The Te_Ge defect in alpha-germanium (charge +2, no free-carrier scattering, 1e20 defects/cm³) was studied in HSE06 (partly with r2SCAN force constants) + T-matrix and Boltzmann transport (remark: the same calculation in r2SCAN missed its lab check on dopants that give free carriers; from a small supercell, whose images affect the defect strongly), where its 200 K lattice thermal conductivity equals 69.6 W/m-K, its 400 K lattice thermal conductivity equals 37.0 W/m-K and its 600 K lattice thermal conductivity equals 25.3 W/m-K.

Within PBEsol (partly with r2SCAN force constants) + T-matrix and Boltzmann transport, the N_O defect in periclase (magnesium oxide) (charge +1, 2 unpaired electrons, no free-carrier scattering, 1e20 defects/cm³) (remark: the same calculation in r2SCAN missed its lab check on dopants that give free carriers; the defect's scattering is probably a little low; leaves out scattering by the defect's spin or reorientation; sensitive to a small gap between the defect's levels) is found to have a 200 K lattice thermal conductivity of 48.2 W/m-K, a 400 K lattice thermal conductivity of 28.7 W/m-K and a 600 K lattice thermal conductivity of 19.5 W/m-K.

Within r2SCAN + T-matrix and Boltzmann transport, the Se_C defect in 4H-silicon carbide (space group P6_3mc, hexagonal) (4H polytype, hexagonal (h) C site, neutral, 1e20 defects/cm³, averaged over directions) (remark: this method missed its lab check) is found to have a 200 K lattice thermal conductivity of 277 W/m-K, a 400 K lattice thermal conductivity of 124 W/m-K and a 600 K lattice thermal conductivity of 85.7 W/m-K.

Within PBEsol (partly with r2SCAN force constants) + T-matrix and Boltzmann transport, the Au_Al defect in wurtzite aluminum nitride (charge +1, 3 unpaired electrons, no free-carrier scattering, 1e20 defects/cm³, averaged over directions) (remark: the same calculation in r2SCAN missed its lab check on dopants that give free carriers; the defect's scattering is probably a little low; leaves out scattering by the defect's spin or reorientation; from a small supercell, whose images affect the defect strongly) is found to have a 200 K lattice thermal conductivity of 130 W/m-K, a 400 K lattice thermal conductivity of 89.9 W/m-K and a 600 K lattice thermal conductivity of 67.2 W/m-K.

The Sb_B defect in zincblende boron nitride (charge +2, no free-carrier scattering, 1e20 defects/cm³) was studied in PBEsol (partly with r2SCAN force constants) + T-matrix and Boltzmann transport (remark: the same calculation in r2SCAN missed its lab check on dopants that give free carriers; the defect's scattering is probably a little low; from a small supercell, whose images affect the defect strongly), where its 200 K lattice thermal conductivity equals 374 W/m-K, its 400 K lattice thermal conductivity equals 291 W/m-K and its 600 K lattice thermal conductivity equals 255 W/m-K.

Interstitial Ni in cubic BAs (space group F-43m) (neutral, 1e20 defects/cm³) was studied in r2SCAN + T-matrix and Boltzmann transport (remark: this method missed its lab check; rough, as an atom is too loosely held to be harmonic), where its 200 K lattice thermal conductivity equals 260 W/m-K, its 400 K lattice thermal conductivity equals 202 W/m-K and its 600 K lattice thermal conductivity equals 161 W/m-K.

The F_i defect in cubic diamond (carbon) (neutral, 1 unpaired electron, 1e20 defects/cm³) was studied in PBEsol (partly with r2SCAN force constants) + T-matrix and Boltzmann transport (remark: the same calculation in r2SCAN missed its lab check; leaves out scattering by the defect's spin or reorientation; from a small supercell, whose images affect the defect strongly; rough, as an atom is too loosely held to be harmonic), where its 200 K lattice thermal conductivity equals 1220 W/m-K, its 400 K lattice thermal conductivity equals 674 W/m-K and its 600 K lattice thermal conductivity equals 523 W/m-K.

Within PBEsol (partly with r2SCAN force constants) + T-matrix and Boltzmann transport, As on Al's site in alpha-Al2O3 (space group R-3c) (charge +2, no free-carrier scattering, 1e20 defects/cm³, averaged over directions) (remark: the same calculation in r2SCAN missed its lab check on dopants that give free carriers; the defect's scattering is probably a little low) is found to have a 200 K lattice thermal conductivity of 52.4 W/m-K, a 400 K lattice thermal conductivity of 22.0 W/m-K and a 600 K lattice thermal conductivity of 14.6 W/m-K.

Within HSE06 (partly with r2SCAN force constants) + T-matrix and Boltzmann transport, the Ta_B defect in zincblende boron phosphide (neutral, 2 unpaired electrons, 1e20 defects/cm³) (remark: the same calculation in r2SCAN missed its lab check; leaves out scattering by the defect's spin or reorientation; from a small supercell, whose images affect the defect strongly) is found to have a 200 K lattice thermal conductivity of 143 W/m-K, a 400 K lattice thermal conductivity of 93.2 W/m-K and a 600 K lattice thermal conductivity of 74.2 W/m-K.

Within r2SCAN + T-matrix and Boltzmann transport, F on O's site in bixbyite In2O3 (space group Ia-3) (charge +1, no free-carrier scattering, 1e20 defects/cm³) (remark: this method missed its lab check on dopants that give free carriers; the defect's scattering is probably a little low; the change in the bonds probably reaches beyond the atoms calculated) is found to have a 200 K lattice thermal conductivity of 22.4 W/m-K, a 400 K lattice thermal conductivity of 9.47 W/m-K and a 600 K lattice thermal conductivity of 6.26 W/m-K.

The B_i defect in ZB gallium arsenide (charge +1, no free-carrier scattering, 1e20 defects/cm³) was studied in HSE06 (partly with r2SCAN force constants) + T-matrix and Boltzmann transport (remark: the same calculation in r2SCAN missed its lab check on dopants that give free carriers; the defect's scattering is probably a little low; from a small supercell, whose images affect the defect strongly), where its 200 K lattice thermal conductivity equals 32.6 W/m-K, its 400 K lattice thermal conductivity equals 18.9 W/m-K and its 600 K lattice thermal conductivity equals 13.6 W/m-K.

Interstitial Ni in wurtzite GaN (space group P63mc) (charge +2, 2 unpaired electrons, no free-carrier scattering, 1e20 defects/cm³, averaged over directions) was studied in PBEsol (partly with r2SCAN force constants) + T-matrix and Boltzmann transport (remark: the same calculation in r2SCAN missed its lab check on dopants that give free carriers; the defect's scattering is probably a little low; leaves out scattering by the defect's spin or reorientation), where its 200 K lattice thermal conductivity equals 158 W/m-K, its 400 K lattice thermal conductivity equals 81.5 W/m-K and its 600 K lattice thermal conductivity equals 57.8 W/m-K.